crystal, symmetry, theory, formation enthalpy [eV per atom]
ScNiAs, "P6_3mc, hexagonal", r²SCAN+rVV10, -1.1
TiRu3B, "Pm-3m, cubic", r2SCAN, -0.3
RbCd2, "Fd-3m, cubic", r2SCAN, 0.0
Sn2ClF3, "Cmcm, orthorhombic", r²SCAN+rVV10, -2.1
BaThF6, "Pm-3, cubic", r2SCAN, -4.2
EuCuCl4, "Fddd, orthorhombic", r²SCAN+rVV10, -1.9
Ba4NiAu, "Pmc2_1, orthorhombic", PBEsol, -0.2
Sb2Te2S, R-3m, rev-vdW-DF2, -0.2
RbK(N3)2, "P4/nbm, tetragonal", r2SCAN, -0.2
Na3PoTe2, "Cmcm, orthorhombic", r²SCAN+rVV10, -0.8
RbTlO2, "R-3m, rhombohedral", HSE06, -0.9
Rb2ZrTe2Se, Cmc21, r²SCAN+rVV10, -1.3